First-principles data

compound  symmetry  theory  remark  result
AuSn₄(001) (Ccce)/Ge₂Sb₂Te₅(0001) (P3̄m1) stack  -  r2SCAN+rVV10  -  minimum interfacial distance 3.12 Å; interface dipole 0.0487 eV
Sn–AlGaSb₂(110) interface  -  DFT-r2SCAN  -  interfacial energy 0.300 J/m²
Pt₆Cu₅Ge  Cmmm, #65  DFT-r2SCAN  -  bulk elastic modulus 214 GPa
TaN–CdSe(0001) interface  -  r2SCAN with HSE06 band edges  this method failed a lab check: a barrier's change between two contacts on one III–V crystal; this method failed a lab check: a barrier's change between two nitrides or other such compounds on Si or Ge  electron Schottky barrier 0.136 eV; hole Schottky barrier 1.28 eV
Pt₂Ge₃(100) (Pnma)/NbRu(110) (P4/mmm) stack  -  r2SCAN+rVV10  -  work of interfacial separation 3.67 J/m²; minimum interfacial distance 2.37 Å; contact potential difference Φ(Pt₂Ge₃) − Φ(NbRu) 0.154 eV
NaMgAs(001) (P4/nmm)/MgGeAs₂(001) (I4̄2d) stack  -  r2SCAN+rVV10  -  work of interfacial separation 0.652 J/m²; minimum interfacial distance 2.44 Å; interface dipole -2.97 eV
Fm-3m MgO(100) on P4/nmm SrTiN2(001)  -  r2SCAN+rVV10  -  work of interfacial separation 0.605 J/m²; minimum interfacial distance 2.47 Å; interface dipole 0.806 eV
NbSi₂(101̄0) (P6₂22)/TiC(100) (Fm3̄m) stack  -  r2SCAN+rVV10  -  work of interfacial separation 2.62 J/m²; minimum interfacial distance 1.85 Å; contact potential difference Φ(NbSi₂) − Φ(TiC) -1.01 eV